c-BN, Co atom occupying a B lattice site (Co_B), neutral defect with 2 unpaired electrons by r2SCAN (remark: rough, as its electronic state depends on the k-points; the force constants are rough) => harmonic cobalt–nitrogen stretch constant for the 4 closest nitrogen atoms 20.3 eV/Å²